Calculated properties

Compound, Case, Theory, Distance between Ru and its nearest neighbor O in the -4 charge state [Å], "Ru off-site displacement, q = -4 [Å]"
zircon-type HfSiO4, Ru substituting for Si, DD-RSH-CAM, 1.97, 0.74